DFT results

| Formula | Space group | Method | Fermi-level density of states [per eV per atom] |
|---|---|---|---|
| G-phase Ti6Ni7Al16 | - | DFT (r2SCAN) | 0.35 |
| TmFe2Si2 | I4/mmm | DFT (r2SCAN) | 0.29 |
| barium bismuthate (BaBiO3) | #221 | DFT (r2SCAN) | 0.16 |
| Nb1 Ta10 | #12 | DFT (r2SCAN) | 1.24 |
| Ni4PdN | C2/c | DFT (r2SCAN) | 0.81 |
| Co5 Rh1 W2 | #38 | DFT (r2SCAN) | 0.58 |
| Ge2 Pd8 Sb1 | #12 | DFT (r2SCAN) | 0.40 |
| Co1 Cu2 S8 Ti3 | #166 | DFT (r2SCAN) | 0.36 |
| In4 Rh1 Y1 | #63 | DFT (r2SCAN) | 0.35 |
| YFeC2 | Cc | DFT (r2SCAN) | 0.11 |
| Y2ScNiCu2Al3 | Amm2 | DFT (r2SCAN) | 0.76 |
| PdCu6Zn | P-6m2 | DFT (r2SCAN) | 0.31 |
| Cl4 O3 Tc2 | #12 | r2SCAN+rVV10 | 0.11 |
| Y3FePd12 | P4/mmm | DFT (r2SCAN) | 0.49 |
| In2 Mg5 Sn1 | #139 | DFT (r2SCAN) | 0.38 |
| Ge1 La2 N1 Sr1 | #123 | r2SCAN+rVV10 | 0.43 |
| Mo6 Nb2 W1 | #12 | DFT (r2SCAN) | 0.48 |
| Ga1 Re4 Ti5 | #123 | DFT (r2SCAN) | 0.63 |
| Al1 Pt1 | #12 | DFT (r2SCAN) | 0.18 |
| Ge4 Pd3 Rh1 Sr2 | #115 | DFT (r2SCAN) | 0.55 |
| Al2 C1 Rh1 Ta3 | #227 | DFT (r2SCAN) | 0.31 |
| Ca1 Sc3 Zn4 | #123 | DFT (r2SCAN) | 0.65 |
| Hf4 N2 Zn1 | #63 | DFT (r2SCAN) | 0.26 |
| Co4 In1 Y4 | #12 | DFT (r2SCAN) | 0.56 |